InGaZnO4 (amorphous, low density, 4.75 g/cm³), O atom (bonded to 1 In, 1 Ga and 1 Zn; 3.39 Å from the defect) at interstitial H (charge -1; as a hydroxyl; nearest metals Ga at 2.4 Å, Zn at 2.7 Å, In at 2.7 Å, In at 2.9 Å and Ga at 2.9 Å)
functional: LAK on r2SCAN geometries
remark: such values missed their lab check; a learned potential made the glass; it may ionize in a larger cell; metals trap two of the electrons, and in HSE06 such forms are almost never as stable as charge +1
¹⁷O NMR quadrupolar coupling parameter C_Q: 4.43 MHz